[DD-PBE0 on HSE06 geometries] wurtzite ZnO, Mo atom occupying a Zn lattice site (Mo_Zn), charge +3, spin 1/2, about Cs symmetry, nucleus: Zn with 4 O at 1.90 to 2.20 Å, 3.12 Å from the atom with the most spin, mean of 2 alike (remark: the isotropic part lacks core polarization): isotropic hyperfine coupling constant of ⁶⁷Zn = 14.7 MHz, Zn-67 anisotropic HFCC A_dip (A∥ = A_iso + 2A_dip) = 0.41 MHz